| Crystal | Space group | Method | Result |
|---|---|---|---|
| PbCd₂S₃ | Cmmm | SevenNet-l3i5 (machine-learned potential) | mean atomic volume 25.9 Å³/atom |
| W₂Mo₂Se₃Te₅ | P3m1 | rev-vdW-DF2 | harmonic mean of the directional hole effective masses 0.733 m_e |